Calculated properties

## complex of one oxygen vacancy and 2 hydrogen atoms near the a-ZrO2/a-Al2O3 interface, distance from interface 1 into the amorphous Al2O3: 0.1 Å
TASK results
remark: one site in one model; the passivant doesn't stay bonded at the defect; includes a wider rearrangement of the stack; the same calculation in HSE06 missed its lab check
(+4/+2) charge transition level above the a-ZrO2 VBM: 2.41 eV

## an O vacancy with added 2 H near the interface of amorphous ZrO2 on amorphous SiO2, 1.2 Å into the amorphous ZrO2 from interface 1
r2SCAN results
remark: one site in one model; a metastable level in HSE06; the passivant doesn't stay bonded at the defect; the same calculation in HSE06 missed its lab check
(+3/+2) charge transition level above the a-ZrO2 VBM: 1.17 eV